K3HgInTeS3 in P2_1/c was studied in r2SCAN, where its V/N equals 31.9 Å3/atom.
The (3-1-24) surface of KPb12MoS14 in R-3 was studied in r2SCAN+rVV10, where its E_surf equals 0.41 J m-2.